compound  system  functional  remark  result
substitutional Ga on the Si site near the interface of SiO2 on the polar faces of GaN  amorphous SiO2 on GaN(0001) (Ga face), interface no. 1, 5.9 Å from the interface into the SiO2, site with 4 O nearest neighbours  HSE06 hybrid DFT  one site in one model; this method missed its lab check  ε_vert(0→-1) − E_VBM(GaN) 1.96 eV; lattice relaxation energy following the vertical 0 → -1 transition 1.69 eV; 1D configuration coordinate offset ΔQ, charge states 0/-1 3.9 amu^½ Å
a Ga vacancy near the interface of Al2SiO5 on GaN(0001)  6.1 Å into the GaN from interface 1, the Ga face, (0001), of GaN against Al2SiO5, at a site bonded to 4 N  HSE06 hybrid DFT  one site in one model; this method missed its lab check  ε_vert(-1→-2) − E_VBM(GaN) 2.50 eV; lattice relaxation energy following the vertical -1 → -2 transition 0.65 eV; ε_vert(-2→-1) − E_VBM(GaN) 1.30 eV; lattice relaxation energy following the vertical -2 → -1 transition 0.55 eV; 1D configuration coordinate offset ΔQ, charge states -1/-2 1.8 amu^½ Å